Simulation summary

wurtzite-structure AlN alloyed with Y at 8.33% cation-site occupancy, Y atoms filling entire columns along c, supercell of Al₄₄Y₄N₄₈, σ_ij = 0 for all components by HSE06 hybrid DFT (remark: the same calculation in r2SCAN+rVV10 missed its lab check) -> electromechanical coupling factor kt² 7.4 %
tungsten vacancy in amorphous W₃₆Si₁₄N₅₀, site average by RPBE on r2SCAN geometries (remark: not checked against measurements; a learned potential made the glass; some hops don't start from their lowest state; sites were chosen for an easy hop of the host's atom) -> E_m (adjacent W atom into the vacancy) 1.37 eV